Relaxed structures from a DFT study of an N vacancy near the interface of SiO2 on the polar faces of Al0.25Ga0.75N

They can include metastable forms and reference structures, such as a clean host or a free molecule. Learned potentials proposed many of the starting structures, and made any amorphous part.

A periodic cell (Al20Ga59H6N74O73Si33, charge +2, net moment 1 μB), relaxed in HSE06:
265
Lattice="11.4786 0 0 -0.4415 11.4701 0 0.8757 -0.6175 24.9292" pbc="T T T"
N 2.307 8.836 0.44
N 8.514 7.196 0.494
N 5.463 7.987 0.612
N 9.427 4.17 0.685
N 6.266 4.908 0.736
N 3.329 5.761 0.713
N 0.177 6.451 0.711
N 7.252 1.932 0.838
N 7.83 10.372 0.82
N 1.907 0.428 0.865
N 10.417 1.153 0.933
N 4.147 2.731 0.915
N 1.067 3.413 0.862
N 10.779 9.572 0.873
Ga 8.054 5.418 1.249
Ga 10.318 7.72 1.244
Ga 4.081 9.242 1.184
N 4.608 11.056 1.194
Ga 6.864 0.125 1.318
Ga 3.71 0.926 1.325
Ga 11.176 4.709 1.344
Al 5.058 6.208 1.347
Ga 1.929 7.038 1.271
Ga 7.244 8.549 1.29
Al 1.079 10.075 1.284
Ga 9.047 2.41 1.398
Ga 2.817 4.018 1.418
Al 0.629 1.675 1.468
Ga 5.925 3.191 1.493
Al 9.534 10.882 1.454
N 8.058 5.469 3.243
N 10.293 7.736 3.225
N 7.177 8.513 3.249
N 1.131 10.001 3.214
N 6.862 0.127 3.337
N 3.698 0.927 3.348
N 0.647 1.66 3.336
N 8.997 2.426 3.348
N 11.191 4.702 3.292
N 5.039 6.239 3.264
N 1.979 7.023 3.265
N 4.105 9.152 3.256
N 9.473 10.81 3.325
Ga 4.592 11.023 3.264
N 5.93 3.22 3.41
N 2.835 4.026 3.36
Ga 1.958 0.342 3.899
Ga 10.344 1.146 3.931
Ga 1.056 3.457 3.947
Ga 9.415 4.23 3.923
Al 6.345 4.994 3.911
Al 3.287 5.776 3.901
Ga 0.177 6.491 3.88
Ga 8.532 7.242 3.894
Al 5.452 7.995 3.876
Al 2.39 8.76 3.896
Ga 10.809 9.512 3.867
Ga 7.692 10.289 3.927
Ga 7.238 1.904 3.973
Ga 4.144 2.694 3.963
N 1.949 0.344 5.848
N 6.348 4.989 5.817
N 3.256 5.781 5.816
N 5.446 8.045 5.797
N 2.403 8.747 5.832
N 10.8 9.522 5.822
N 10.334 1.127 5.874
N 7.219 1.882 5.916
N 4.144 2.683 5.907
N 1.016 3.46 5.885
N 9.461 4.24 5.875
N 0.194 6.464 5.858
N 8.536 7.27 5.855
N 7.645 10.318 5.894
Al 1.92 6.972 6.439
Ga 3.61 0.964 6.54
Ga 0.616 1.652 6.498
Ga 9.03 2.443 6.477
Ga 5.923 3.22 6.521
Ga 2.785 3.999 6.478
Al 11.201 4.714 6.467
Ga 8.101 5.486 6.53
Ga 5.036 6.231 6.524
Ga 10.318 7.755 6.48
Ga 7.203 8.516 6.537
Al 4.097 9.064 6.534
Ga 1.062 10.042 6.498
Ga 9.485 10.79 6.472
Al 7.005 0.181 6.579
N 11.198 4.678 8.35
N 1.942 6.973 8.333
N 6.779 0.121 8.406
N 0.665 1.588 8.434
N 8.991 2.394 8.39
N 2.822 3.936 8.405
N 10.292 7.784 8.427
N 4.188 9.242 8.383
N 1.078 10.108 8.449
N 9.454 10.777 8.403
N 3.687 0.901 8.451
N 5.883 3.246 8.463
N 8.049 5.457 8.48
N 5.073 6.26 8.509
N 7.148 8.492 8.489
Ga 10.323 1.112 9.005
Al 4.134 2.709 8.972
Ga 9.432 4.181 9.04
Ga 0.13 6.471 8.969
Ga 2.37 8.765 8.959
Al 1.958 0.378 9.097
Ga 7.227 1.947 9.068
Ga 1.042 3.403 9.066
Ga 3.285 5.701 9.061
Ga 8.534 7.245 9.137
Ga 10.789 9.546 9.122
Ga 7.691 10.277 9.051
Ga 4.572 11.057 9.051
Al 6.337 4.971 9.166
Al 5.446 8.009 9.194
N 4.093 2.738 10.794
N 10.306 1.122 10.897
N 9.439 4.111 10.942
N 0.166 6.493 10.889
N 2.368 8.692 10.873
N 2.009 0.399 11.032
N 7.259 1.923 11.002
N 0.996 3.313 11.004
N 3.209 5.733 11.031
N 7.708 10.299 10.953
N 4.538 11.031 11.02
N 6.318 4.942 11.119
N 8.544 7.249 11.072
N 10.841 9.589 11.111
Al 1.883 6.959 11.223
N 5.35 8.085 11.165
Ga 6.803 0.117 11.55
Ga 3.82 1.02 11.555
Al 0.553 1.541 11.59
Al 9.034 2.378 11.579
Ga 5.821 3.093 11.604
Ga 11.2 4.676 11.552
Ga 1.191 10.06 11.631
Ga 9.446 10.842 11.598
Ga 2.751 3.902 11.671
Ga 8.167 5.41 11.689
Ga 7.227 8.545 11.72
Al 3.948 9.342 11.675
Ga 4.973 6.219 11.837
Ga 10.343 7.744 11.774
O 5.034 1.96 13.033
O 2.646 9.732 13.117
O 11.697 0.906 13.186
H 2.813 3.802 13.192
O 6.916 -0.071 13.315
O 9.322 2.126 13.263
O 11.365 5.131 13.288
H 10.549 7.849 13.293
O 8.68 5.215 13.397
O 7.502 8.917 13.485
O 4.944 6.032 13.655
O 9.056 11.033 13.751
Si 10.289 1.065 13.98
Si 7.466 10.407 14.076
Si 10.062 5.207 14.22
O 3.219 7.666 14.639
Si 5.155 2.249 14.654
Si 2.967 9.249 14.694
O 6.34 3.375 14.785
O 4.367 10 14.898
Si 4.096 6.335 14.995
O 3.68 2.693 15.136
O 10.052 6.522 15.197
O 10.139 3.974 15.254
O 2.965 5.199 15.281
O 10.619 1.431 15.51
O 5.547 0.987 15.557
O 6.866 10.469 15.592
O 1.124 3.214 15.735
O 1.852 9.539 15.823
Si 2.659 3.717 15.857
O 7.71 5.541 15.904
Si 5.308 10.893 15.861
Si 11.04 2.923 16.049
Si 7.078 4.031 16.085
Si 8.897 6.619 16.304
O 4.996 6.555 16.365
O 8.577 8.215 16.534
O 10.875 9.583 16.624
O 8.089 2.965 16.763
O 5.881 4.235 17.157
Si 0.922 9.363 17.154
Si 9.437 9.335 17.337
O 4.741 10.571 17.335
O 2.973 3.72 17.421
O 10.573 3.002 17.608
O 8.612 10.707 17.629
Si 5.541 5.725 17.687
O 9.412 6.13 17.76
O 1.059 7.914 17.908
Si 9.018 2.916 18.1
O 1.33 10.527 18.227
O 6.872 6.233 18.517
Si 3.089 4.56 18.772
O 4.348 5.583 18.758
O 9.83 8.866 18.843
Si 5.276 -0.461 18.886
Si 8.406 -0.015 18.922
O 8.821 1.53 18.903
Si 8.38 5.726 18.94
O 1.779 5.495 18.952
O 6.835 -0.153 19.067
O 8.532 4.114 19.092
O 4.442 0.898 19.175
Si 1.35 7.02 19.253
Si 1.573 -0.399 19.75
O 4.361 9.728 19.792
O 3.317 3.401 19.867
O 2.031 1.128 19.998
O 2.581 7.739 20.015
Si 3.502 1.826 20.138
O 11.543 6.876 20.249
Si 9.875 9.798 20.166
O 11.057 10.886 20.157
O 8.87 6.449 20.301
O 8.496 10.662 20.276
Si 3.172 9.071 20.689
O 1.996 10.174 20.78
Si 10.16 7.093 21.036
O 9.979 8.688 21.313
O 4.198 1.836 21.605
O 5.942 -0.063 21.68
O 3.606 8.7 22.221
Ga 6.595 10.258 22.378
Si 5.279 1.122 22.551
O 10.12 6.459 22.561
O 6.186 8.658 22.976
O 5.399 4.24 23.227
O 1.564 7.305 23.243
O 6.429 1.933 23.346
O 11.508 4.28 23.287
O 2.802 4.737 23.35
O 10.278 1.904 23.401
O 8.807 4.069 23.379
O 7.445 6.282 23.365
O 7.888 10.871 23.418
O 1.683 0.9 23.507
O 4.724 6.666 23.514
Si 2.693 8.379 23.542
O 8.76 8.344 23.587
O 10.447 10.355 23.646
O 4.319 0.354 23.691
Ga 7.044 3.714 23.704
Ga 1.221 5.568 23.676
Si 8.996 6.751 23.681
O 1.965 9.836 23.717
Si 10.246 3.456 23.795
Si 4.25 5.127 23.834
Si 6.205 7.285 23.754
Ga 11.404 0.609 23.877
Si 2.802 -0.102 24.029
Si 8.98 9.86 24.004
H 8.081 1.308 24.744
H 5.141 2.139 24.831
H 1.969 2.769 24.767
H 11.613 9.058 24.783

A periodic cell (Al20Ga59H6N74O73Si33, charge +1), relaxed in HSE06:
265
Lattice="11.4786 0 0 -0.4415 11.4701 0 0.8757 -0.6175 24.9292" pbc="T T T"
N 8.493 7.177 0.494
N 2.304 8.835 0.462
N 4.623 11.063 0.608
N 9.402 4.156 0.696
N 3.296 5.714 0.73
N 0.162 6.443 0.715
N 5.419 7.934 0.706
N 6.239 4.893 0.755
N 1.885 0.413 0.883
N 10.372 1.134 0.943
N 7.223 1.899 0.894
N 1.036 3.392 0.858
N 10.754 9.561 0.854
N 7.779 10.322 0.872
N 4.135 2.692 0.967
Ga 8.029 5.408 1.248
Ga 10.294 7.709 1.231
Ga 4.092 9.301 1.213
Ga 3.745 0.847 1.307
Ga 11.155 4.697 1.339
Ga 1.921 7.029 1.266
Ga 7.221 8.507 1.308
Al 1.052 10.062 1.275
Ga 6.787 0.08 1.362
Ga 9.015 2.394 1.409
Ga 2.788 3.973 1.426
Al 5.019 6.172 1.38
Al 9.489 10.855 1.438
Al 0.593 1.655 1.459
Ga 5.91 3.174 1.504
N 8.039 5.453 3.243
N 10.276 7.721 3.215
N 1.103 9.983 3.201
N 6.762 0.089 3.342
N 3.728 0.858 3.301
N 0.631 1.646 3.325
N 11.174 4.691 3.288
N 5.009 6.226 3.285
N 1.976 7.015 3.26
N 7.162 8.486 3.264
N 4.108 9.239 3.25
N 9.445 10.796 3.317
N 8.978 2.407 3.357
N 5.914 3.212 3.42
N 2.812 4 3.364
Ga 1.944 0.325 3.865
Ga 10.329 1.126 3.923
Ga 4.127 2.666 3.939
Ga 1.033 3.439 3.942
Ga 9.397 4.216 3.919
Al 6.326 4.984 3.916
Al 3.265 5.752 3.905
Ga 0.166 6.482 3.868
Ga 8.519 7.223 3.892
Al 5.431 7.991 3.86
Al 2.376 8.758 3.875
Ga 10.783 9.498 3.854
Ga 7.666 10.269 3.906
Ga 4.559 11.029 3.921
Ga 7.216 1.887 3.961
N 1.956 0.33 5.814
N 6.334 4.981 5.814
N 3.241 5.755 5.811
N 0.188 6.453 5.845
N 8.526 7.254 5.848
N 5.422 8.041 5.777
N 2.397 8.735 5.806
N 10.782 9.511 5.806
N 10.332 1.113 5.861
N 7.208 1.859 5.899
N 4.132 2.639 5.88
N 1.004 3.443 5.874
N 9.45 4.224 5.868
N 7.624 10.31 5.871
Ga 3.713 0.833 6.45
Al 11.193 4.7 6.449
Al 1.921 6.966 6.42
Ga 9.458 10.782 6.447
Al 6.903 0.143 6.518
Ga 0.631 1.626 6.47
Ga 9.016 2.417 6.454
Ga 5.906 3.201 6.487
Ga 2.784 3.956 6.453
Ga 8.089 5.471 6.516
Ga 5.017 6.236 6.503
Ga 10.309 7.743 6.46
Ga 7.186 8.505 6.506
Al 4.104 9.155 6.468
Ga 1.052 10.033 6.459
N 11.194 4.668 8.331
N 1.94 6.964 8.316
N 4.185 9.242 8.344
N 6.766 0.107 8.369
N 3.693 0.875 8.399
N 0.665 1.575 8.408
N 8.988 2.384 8.368
N 5.877 3.233 8.434
N 2.821 3.918 8.382
N 10.286 7.774 8.405
N 1.074 10.095 8.416
N 9.448 10.767 8.377
N 8.044 5.446 8.464
N 5.067 6.252 8.489
N 7.142 8.483 8.46
Al 4.129 2.678 8.927
Ga 0.126 6.464 8.94
Ga 2.377 8.759 8.921
Al 1.968 0.367 9.044
Ga 10.322 1.101 8.971
Ga 7.221 1.928 9.027
Ga 1.041 3.391 9.033
Ga 9.428 4.169 9.015
Ga 3.282 5.685 9.029
Ga 7.679 10.274 9.009
Ga 4.567 11.046 9.029
Al 6.33 4.957 9.136
Ga 8.527 7.238 9.106
Ga 10.786 9.538 9.086
Al 5.435 8.007 9.154
N 4.096 2.72 10.758
N 2.371 8.687 10.846
N 10.309 1.115 10.866
N 9.441 4.105 10.919
N 0.165 6.489 10.858
N 7.707 10.294 10.915
N 2.011 0.39 10.99
N 7.262 1.916 10.965
N 0.998 3.308 10.973
N 3.21 5.723 11.005
N 8.543 7.245 11.041
N 4.541 11.023 11.001
N 6.32 4.932 11.09
N 5.349 8.082 11.131
N 10.841 9.584 11.078
Al 1.884 6.952 11.183
Ga 6.806 0.113 11.515
Ga 3.819 1.007 11.516
Al 0.558 1.536 11.548
Al 9.035 2.37 11.544
Ga 11.204 4.672 11.52
Ga 5.824 3.083 11.57
Ga 2.756 3.889 11.636
Ga 1.192 10.056 11.584
Ga 9.446 10.835 11.558
Ga 8.168 5.407 11.658
Ga 10.342 7.739 11.74
Ga 7.227 8.542 11.681
Al 3.95 9.336 11.655
Ga 4.978 6.216 11.797
O 5.057 1.978 13.016
O 2.678 9.742 13.098
O 11.716 0.923 13.153
O 9.329 2.128 13.229
H 2.822 3.774 13.157
O 6.938 -0.068 13.28
O 11.385 5.15 13.25
H 10.548 7.853 13.258
O 8.7 5.246 13.366
O 7.524 8.921 13.443
O 4.977 6.049 13.617
O 9.082 11.038 13.707
Si 10.307 1.076 13.943
Si 7.494 10.411 14.033
Si 10.084 5.232 14.185
Si 5.192 2.267 14.635
O 3.261 7.691 14.606
Si 2.998 9.271 14.681
O 6.371 3.403 14.759
O 4.386 10.034 14.911
Si 4.13 6.355 14.955
O 3.721 2.712 15.132
O 10.164 3.989 15.205
O 2.993 5.22 15.221
O 10.087 6.542 15.168
O 5.595 1.006 15.541
O 10.64 1.449 15.472
O 6.914 10.478 15.549
O 1.153 3.228 15.676
Si 2.683 3.746 15.815
O 1.879 9.537 15.814
O 7.744 5.581 15.876
Si 5.366 10.912 15.851
Si 11.069 2.944 16.002
Si 7.112 4.069 16.053
O 5.029 6.577 16.322
Si 8.938 6.656 16.281
O 8.635 8.252 16.517
O 10.918 9.637 16.646
O 8.128 3.009 16.724
O 5.913 4.268 17.126
Si 0.964 9.382 17.163
Si 9.47 9.377 17.349
O 4.885 10.573 17.345
O 2.966 3.791 17.381
O 10.613 3.045 17.561
O 8.61 10.727 17.624
Si 5.577 5.761 17.652
O 9.452 6.161 17.734
O 1.079 7.927 17.914
Si 9.057 2.957 18.061
O 1.428 10.527 18.232
O 6.908 6.268 18.478
Si 3.123 4.604 18.744
O 4.378 5.632 18.716
O 9.874 8.902 18.848
Si 5.373 -0.466 18.902
Si 8.47 0.027 18.949
O 8.865 1.578 18.854
Si 8.415 5.764 18.913
O 1.819 5.531 18.982
O 4.495 0.884 19.122
O 8.568 4.153 19.055
O 6.901 -0.093 19.167
Si 1.376 7.056 19.277
Si 1.684 -0.383 19.756
O 3.392 3.421 19.798
O 4.446 9.721 19.786
O 2.103 1.164 19.961
O 2.601 7.799 20.022
Si 3.583 1.846 20.072
Si 9.95 9.835 20.179
O 11.193 10.854 20.185
O 8.896 6.481 20.275
O 11.567 6.89 20.27
O 8.663 10.787 20.26
Si 3.265 9.098 20.71
O 2.142 10.254 20.805
Si 10.171 7.122 21.042
O 10.021 8.712 21.32
O 4.326 1.889 21.506
O 5.798 -0.24 22.098
O 3.64 8.663 22.24
Si 5.24 1.168 22.597
O 10.083 6.465 22.557
O 5.364 4.217 23.23
O 6.141 8.644 23.192
O 11.477 4.287 23.3
O 1.567 7.311 23.267
O 10.206 1.92 23.4
O 6.423 1.951 23.389
O 8.782 4.108 23.404
O 2.763 4.699 23.362
O 7.394 6.261 23.414
O 1.553 0.873 23.529
Ga 6.026 10.385 23.526
O 8.208 -0.556 23.61
O 4.672 6.623 23.566
O 8.724 8.333 23.595
Si 2.713 8.376 23.553
O 4.135 0.649 23.75
Ga 7.02 3.722 23.724
Ga 1.201 5.57 23.682
Si 8.953 6.747 23.679
O 2.02 9.857 23.703
O 10.339 10.344 23.663
Si 10.212 3.465 23.805
Ga 11.284 0.591 23.883
Si 4.211 5.083 23.854
Si 6.148 7.239 23.854
Si 2.725 -0.059 24.05
Si 8.864 9.856 24.027
H 8.061 1.244 24.799
H 1.94 2.755 24.763
H 11.574 9.043 24.764
H 5.114 2.108 24.883

A periodic cell (Al20Ga59H6N74O73Si33, net moment 1 μB), relaxed in HSE06:
265
Lattice="11.4786 0 0 -0.4415 11.4701 0 0.8757 -0.6175 24.9292" pbc="T T T"
N 2.289 8.812 0.435
N 8.498 7.158 0.491
N 4.624 11.033 0.592
N 9.404 4.135 0.696
N 6.243 4.867 0.749
N 3.296 5.691 0.722
N 0.159 6.424 0.711
N 5.434 7.902 0.675
N 1.897 0.394 0.888
N 7.225 1.874 0.892
N 1.038 3.37 0.868
N 10.753 9.549 0.86
N 7.779 10.307 0.865
N 10.378 1.115 0.956
N 4.137 2.655 0.979
Ga 10.295 7.695 1.237
Ga 4.089 9.259 1.183
Ga 11.157 4.677 1.345
Ga 8.03 5.389 1.252
Ga 1.921 7.008 1.264
Ga 7.22 8.493 1.306
Al 1.054 10.046 1.286
Ga 6.777 0.056 1.378
Ga 3.762 0.805 1.358
Ga 9.013 2.373 1.42
Ga 2.795 3.946 1.434
Al 5.022 6.15 1.371
Al 0.603 1.631 1.479
Ga 5.911 3.148 1.51
Al 9.483 10.838 1.454
N 8.038 5.44 3.243
N 10.274 7.71 3.217
N 4.086 9.146 3.15
N 1.1 9.972 3.205
N 6.751 0.068 3.333
N 3.764 0.806 3.334
N 0.643 1.622 3.343
N 11.171 4.673 3.291
N 5.01 6.192 3.272
N 1.962 6.985 3.251
N 7.159 8.473 3.256
N 9.435 10.783 3.329
N 8.976 2.39 3.363
N 5.915 3.192 3.421
N 2.816 3.974 3.368
Al 5.42 7.965 3.84
Ga 1.978 0.31 3.902
Ga 10.333 1.112 3.935
Ga 9.392 4.2 3.925
Al 6.324 4.963 3.919
Al 3.264 5.732 3.903
Ga 0.161 6.467 3.872
Ga 8.512 7.215 3.891
Al 2.377 8.734 3.854
Ga 10.781 9.492 3.862
Ga 7.644 10.266 3.924
Ga 7.207 1.858 3.968
Ga 4.132 2.63 3.96
Ga 1.037 3.424 3.95
Ga 4.569 10.895 4.003
N 2.008 0.347 5.849
N 6.335 4.981 5.815
N 3.232 5.765 5.807
N 0.184 6.456 5.848
N 8.524 7.262 5.845
N 5.424 8.007 5.759
N 2.39 8.738 5.787
N 10.773 9.527 5.812
N 10.338 1.116 5.871
N 7.204 1.867 5.905
N 4.12 2.686 5.895
N 0.997 3.447 5.881
N 9.446 4.226 5.872
N 7.578 10.337 5.889
Al 1.924 6.983 6.412
Al 4.137 9.237 6.352
Ga 1.063 10.05 6.447
Ga 9.424 10.793 6.448
Al 6.767 0.161 6.524
Ga 3.819 0.852 6.522
Ga 0.65 1.621 6.473
Ga 9.004 2.412 6.455
Ga 5.898 3.205 6.492
Ga 2.778 3.971 6.456
Al 11.187 4.702 6.451
Ga 8.084 5.476 6.513
Ga 5.012 6.24 6.494
Ga 10.306 7.753 6.453
Ga 7.169 8.516 6.491
N 11.186 4.681 8.335
N 1.934 6.981 8.315
N 4.19 9.274 8.285
N 6.768 0.124 8.398
N 0.646 1.592 8.416
N 8.978 2.399 8.373
N 5.866 3.248 8.448
N 2.808 3.941 8.392
N 10.278 7.783 8.4
N 1.065 10.11 8.411
N 9.439 10.779 8.382
N 3.658 0.921 8.491
N 8.037 5.458 8.465
N 5.061 6.265 8.487
N 7.137 8.495 8.453
Ga 0.12 6.478 8.928
Ga 2.393 8.787 8.878
Al 1.945 0.385 9.046
Ga 10.309 1.115 8.968
Ga 7.21 1.939 9.03
Al 4.114 2.708 8.954
Ga 1.033 3.404 9.035
Ga 9.419 4.181 9.014
Ga 3.279 5.703 9.023
Ga 7.665 10.29 9.002
Ga 4.555 11.069 9.011
Al 6.322 4.972 9.136
Ga 8.516 7.252 9.097
Al 5.422 8.032 9.12
Ga 10.779 9.548 9.066
N 4.087 2.755 10.791
N 2.371 8.713 10.815
N 10.298 1.13 10.87
N 9.435 4.121 10.924
N 0.16 6.506 10.852
N 7.696 10.307 10.915
N 1.981 0.398 10.997
N 7.254 1.933 10.972
N 0.992 3.324 10.98
N 3.204 5.744 11.005
N 8.536 7.257 11.037
N 4.531 11.035 11.002
N 6.316 4.951 11.097
Al 1.881 6.979 11.143
N 5.341 8.099 11.117
N 10.827 9.591 11.065
Ga 6.792 0.128 11.512
Ga 3.792 1.012 11.455
Al 9.023 2.384 11.546
Ga 11.2 4.691 11.515
Ga 1.177 10.058 11.546
Ga 9.435 10.846 11.536
Al 0.544 1.554 11.552
Ga 5.822 3.101 11.588
Al 3.943 9.348 11.645
Ga 2.744 3.916 11.653
Ga 8.163 5.423 11.659
Ga 10.332 7.752 11.729
Ga 7.217 8.556 11.669
Ga 4.971 6.237 11.788
O 5.093 2.014 13.036
O 2.69 9.703 13.098
O 11.706 0.957 13.163
O 9.311 2.145 13.236
H 2.791 3.821 13.176
O 11.379 5.164 13.25
H 10.539 7.864 13.248
O 6.93 -0.064 13.279
O 8.694 5.267 13.374
O 7.522 8.928 13.437
O 4.97 6.082 13.617
O 9.076 11.053 13.715
Si 10.293 1.093 13.943
Si 7.493 10.418 14.025
Si 10.082 5.249 14.185
Si 5.213 2.286 14.646
O 3.277 7.706 14.688
Si 3.002 9.283 14.689
O 6.38 3.432 14.79
O 4.372 10.077 14.923
Si 4.145 6.362 14.973
O 3.734 2.714 15.146
O 10.172 4.01 15.214
O 3.01 5.225 15.24
O 10.089 6.557 15.175
O 10.63 1.467 15.476
O 6.917 10.48 15.546
O 5.625 1.031 15.561
O 1.162 3.236 15.682
Si 2.695 3.747 15.821
O 1.866 9.562 15.808
O 7.756 5.585 15.904
Si 5.377 10.931 15.854
Si 11.075 2.956 16.001
Si 7.128 4.073 16.083
O 5.059 6.559 16.338
Si 8.947 6.664 16.295
O 8.633 8.258 16.532
O 8.149 3.008 16.739
O 10.91 9.652 16.653
O 5.943 4.259 17.174
Si 0.961 9.396 17.159
O 2.977 3.787 17.389
Si 9.466 9.387 17.36
O 4.912 10.58 17.352
O 10.632 3.053 17.568
O 8.6 10.733 17.637
Si 5.594 5.756 17.676
O 9.467 6.173 17.747
O 1.077 7.938 17.908
Si 9.08 2.961 18.074
O 1.426 10.538 18.232
O 6.922 6.273 18.503
Si 3.129 4.606 18.75
O 4.387 5.63 18.732
Si 5.38 -0.456 18.908
O 8.889 1.583 18.871
Si 8.433 5.771 18.927
O 9.874 8.911 18.855
Si 8.474 0.037 18.967
O 1.825 5.539 18.969
O 4.489 0.889 19.109
O 8.591 4.159 19.065
O 6.903 -0.064 19.189
Si 1.383 7.065 19.267
Si 1.686 -0.38 19.759
O 3.388 3.424 19.809
O 4.452 9.729 19.789
O 2.108 1.166 19.97
O 2.614 7.805 20.001
Si 3.589 1.847 20.076
Si 9.956 9.839 20.189
O 11.194 10.863 20.185
O 8.913 6.488 20.287
O 11.58 6.896 20.265
O 8.665 10.786 20.273
Si 3.271 9.097 20.712
O 2.143 10.249 20.8
Si 10.191 7.123 21.054
O 10.042 8.714 21.325
O 4.353 1.88 21.495
O 5.791 -0.268 22.102
O 3.63 8.645 22.237
Si 5.249 1.148 22.598
O 10.106 6.458 22.561
O 5.361 4.177 23.233
O 1.548 7.301 23.246
O 6.149 8.62 23.167
O 11.478 4.27 23.298
O 2.763 4.696 23.347
O 6.442 1.923 23.379
O 10.218 1.899 23.398
O 8.786 4.079 23.394
O 7.415 6.241 23.384
O 1.557 0.866 23.542
O 4.692 6.591 23.543
Si 2.692 8.367 23.55
Ga 6.027 10.359 23.534
O 8.211 -0.579 23.588
O 8.736 8.318 23.589
O 4.132 0.652 23.738
Ga 7.024 3.694 23.729
Ga 1.198 5.558 23.684
Si 8.964 6.733 23.679
O 2.016 9.857 23.686
O 10.342 10.332 23.658
Si 10.215 3.443 23.808
Si 4.215 5.06 23.849
Si 6.164 7.214 23.832
Ga 11.291 0.575 23.904
Si 8.868 9.843 24.026
Si 2.734 -0.066 24.059
H 8.064 1.219 24.798
H 1.939 2.724 24.774
H 11.568 9.037 24.771
H 5.099 2.054 24.894
